DFT results

Compound, Space group, Theory, Result
CsTlMnBr4, P21/m, r2SCAN+U+rVV10, formation enthalpy -1.40 eV/atom
Mg3Rh2Pd, P4/mmm, r²SCAN, 4d orbital population per Rh atom (occupied states) 8.9; DOS-weighted average of E − EF over occupied Rh 4d states -1.73 eV; 4d orbital population per Pd atom (occupied states) 9.7; DOS-weighted average of E − EF over occupied Pd 4d states -2.98 eV